formula, case, method, remark, ⁹¹Zr anisotropic hyperfine coupling constant b (A∥ = a + 2b) [MHz]
m-zirconium oxide, "carbon-aluminum pair (C_O–Al_Zr), charge 0, spin 1/2, on the O site with 3 Zr at a mean 2.09 Å, about C1 symmetry, nucleus: Zr with 7 O at 2.03 to 2.34 Å, 3.31 Å from the atom with the most spin", r2SCAN on HSE06 geometries, this charge is never the stable one; the isotropic part lacks core polarization; in a test radical the isotropic part was over 25% off the all-electron value, -1.44